Simulation summary

1. ruthenium impurity at the asymmetric Σ9 CSL boundary on (111)/(1̄1̄5), tilted about [11̄0], in fcc Cu, substituted for the most compressed Cu atom, one solute atom per 1.00 nm² of grain boundary: DFT (r2SCAN) (remark: this method missed its lab check) E_seg vs. substitutional solute in bulk Cu (E_seg < 0: segregation favored) 0.28 eV